{"compound": "CrB-type ZrPt", "expt.": "formation enthalpy = -0.99 eV/atom", "method": "PET-OMATPES (a learned potential that was trained on r2SCAN), at its own relaxed structure and not DFT's", "formation enthalpy [eV/atom]": -1.21}